[r²SCAN] PbO2 (P-3m1): formation enthalpy = -0.82 eV/atom; vs measured: PbO2 (P42/mnm): formation enthalpy = -66.1 kcal/mol, or -0.955 eV/atom (298 K)
[r²SCAN] ThSnC3 (P-3m1): formation enthalpy = -0.09 eV/atom
[r²SCAN] Cd3ZnGe4O12 (I41/a) (remark: or more): hole effective mass in the heaviest direction = 50 m₀
[r²SCAN] BaAl2O(BO3)2 (R32): crystallographic density Dx = 3.02 g/cc, energy above the convex hull of competing phases = 13 meV/atom, cohesive energy of the solid = 6.52 eV/atom
[PBEsol] Ru2VGa (Fm-3m): phonon-limited TCR at 300 K = 0.38 % per K
[r2SCAN+rVV10] Na2TiAs2 (Ibam): cell volume per atom = 25.2 A^3/atom
[r²SCAN] Tl2HgS2 (C2/m): calculated bandgap = 1.09 eV
[r2SCAN+rVV10] PdBe5 (F-43m): formation enthalpy = -0.31 eV/atom
[r2SCAN+rVV10, from the optical spectrum] CoSe2Cl2 (P2/m), wavelength: 2000, thickness: 10: free-carrier plasma energy = 2.47 eV
[PBEsol] YMgPd2 (Fm-3m): crystallographic density Dx = 7.33 g/cc, density of states at the Fermi level = 0.52 per eV per atom
[phonons alone in PBEsol, at 300 K] AlB2-type TiB2 (P6/mmm): electron mean free path λ (300 K) = 41.3 nm
[PBEsol] Pd3Be2 (I4/mmm): electrical resistivity of a square nanowire 8 nm wide at 300 K = 14.5 uOhm cm